4H-SiC, Rh_{i}, 4H polytype, charge +1, spin 1, about C3v symmetry, nucleus: Si with 4 C at 1.79 to 2.04 Å and 1 Rh at 2.17 Å, 2.17 Å from the atom with the most spin, mean of 3 alike by PBEsol on HSE06 geometries (remark: the ground state is unsure; the isotropic part lacks core polarization) => ²⁹Si isotropic hf coupling (Axx + Ayy + Azz)/3 0.21 MHz, anisotropic part b of the silicon-29 hyperfine interaction (where A∥ = a + 2b) 2.39 MHz